First-principles data

Experiment gives Ba (Im-3m) a shear modulus of 4.84 GPa, a Young's modulus of 13 GPa (bcc), a C11 of 12.6 GPa (single crystal), a C12 of 8 GPa (single crystal), a C44 of 9.5 GPa (single crystal) and a Poisson's ratio of 0.276 (bcc (A2)). PET-OMAD-S (machine-learned potential) predicts that Ba [Im-3m] has an isotropic shear modulus μ (Hill approximation) of 5.35 GPa, a Hill-averaged Young's modulus of 12.83 GPa, a C11 of 13.36 GPa, a C12 of 3.99 GPa, a C44 of 5.84 GPa and a Poisson's ratio from the Hill-averaged bulk and shear moduli of 0.199.

MACE-MPA-0 (machine-learned potential) gives Na2TeO3 (disodium tellurite) [P-3, no. 147] an isotropic shear modulus μ (Hill approximation) of 15.95 GPa, a Hill-averaged Young's modulus of 40.87 GPa, a C11 of 73.58 GPa, a C12 of 24.81 GPa, a C13 of 7.27 GPa and a C33 of 59.47 GPa.

SevenNet-0+D3(BJ) (machine-learned potential) gives Hg2Zn4Se5Te [P3m1, no. 156] an isotropic shear modulus μ (Hill approximation) of 11.40 GPa, a Hill-averaged Young's modulus of 31.94 GPa, a C11 of 65.97 GPa, a C12 of 46.89 GPa, a C13 of 41.61 GPa and a C33 of 92.30 GPa.

PET-OMAD-S (machine-learned potential) predicts that Hg4ZnCdTe6 [C2, no. 5] has an isotropic shear modulus μ (Hill approximation) of 13.13 GPa, a Hill-averaged Young's modulus of 34.76 GPa, a maximum phonon frequency at Γ (simulation cell) of 199.8 cm⁻¹, a mixing energy relative to Hg2ZnTe3 and Hg2CdTe3 in the C2 structure of 0.201 meV atom⁻¹, a Poisson's ratio from the Hill-averaged bulk and shear moduli of 0.323 and a longitudinal sound velocity vl (polycrystalline) of 2.472 km/s.

PET-MAD-S 1.6 (machine-learned potential) predicts that B2 rhodium aluminide has an isotropic shear modulus μ (Hill approximation) of 107.7 GPa, a Hill-averaged Young's modulus of 267.6 GPa, a C11 of 305.3 GPa, a C12 of 107.9 GPa, a C44 of 114.1 GPa and a Poisson's ratio from the Hill-averaged bulk and shear moduli of 0.243.

GGA-PBEsol predicts that MgZnHF3 [Cmcm, no. 63] has an isotropic shear modulus μ (Hill approximation) of 38.15 GPa, a Hill-averaged Young's modulus of 99.91 GPa, a Poisson's ratio from the Hill-averaged bulk and shear moduli of 0.309, a longitudinal sound velocity vl (polycrystalline) of 6.037 km/s and a polycrystalline transverse sound velocity of 3.171 km/s.

PET-MAD-S 1.6 (machine-learned potential) predicts that In2Al2As3Sb [Pmm2, no. 25] has an isotropic shear modulus μ (Hill approximation) of 29.04 GPa, a Hill-averaged Young's modulus of 74.66 GPa, a maximum phonon frequency at Γ (simulation cell) of 338.9 cm⁻¹, a Poisson's ratio from the Hill-averaged bulk and shear moduli of 0.285, an empirically estimated Vickers hardness of 4.385 GPa and a longitudinal sound velocity vl (polycrystalline) of 4.473 km/s.

PET-OMAD-S (machine-learned potential) gives Ga3Al2PAs4 [Cm, no. 8] an isotropic shear modulus μ (Hill approximation) of 37.27 GPa, a Hill-averaged Young's modulus of 94.44 GPa and a maximum phonon frequency at Γ (simulation cell) of 407.3 cm⁻¹.

MACE-MPA-0 (machine-learned potential) gives Zn6S2Se3Te [Pm] an isotropic shear modulus μ (Hill approximation) of 25.00 GPa, a Hill-averaged Young's modulus of 65.15 GPa, a Poisson's ratio from the Hill-averaged bulk and shear moduli of 0.303, a longitudinal sound velocity vl (polycrystalline) of 4.269 km/s, a polycrystalline transverse sound velocity of 2.269 km/s and a θD^el of 263.9 K.

SevenNet-0 (machine-learned potential) predicts that ScInSi2O7 [C2, no. 5] has an isotropic shear modulus μ (Hill approximation) of 60.95 GPa, a Hill-averaged Young's modulus of 161.1 GPa, a maximum phonon frequency at Γ (simulation cell) of 1106 cm⁻¹ and a mixing energy relative to In2Si2O7 and Sc2Si2O7 in the C2/m structure of 2.853 meV atom⁻¹.

rigid-ion Morse (force field) predicts that GeSn2SiO8 [P2/m, no. 10] has an isotropic shear modulus μ (Hill approximation) of 129.2 GPa, a Hill-averaged Young's modulus of 331.1 GPa, a maximum phonon frequency at Γ (simulation cell) of 927.7 cm⁻¹ and a mixing energy relative to GeSi3O8 and GeSn3O8 in the P2/m structure of 34.18 meV atom⁻¹.

EAM (force field) gives FeCo2Pt [Pmmm] an isotropic shear modulus μ (Hill approximation) of 47.56 GPa, a Hill-averaged Young's modulus of 131.1 GPa, a Poisson's ratio from the Hill-averaged bulk and shear moduli of 0.378, a longitudinal sound velocity vl (polycrystalline) of 4.325 km/s, a polycrystalline transverse sound velocity of 1.915 km/s and a θD^el of 282.6 K.